crystal & method & W$_{sep}$ [J/m2] & minimum interfacial distance [angstrom] & interfacial dipole shift [eV] \\
\hline
C2/c CaGa4O7(100) on P42/mnm TiO2(101) & r2SCAN+rVV10 & 2.19 & 1.86 & -0.251 \\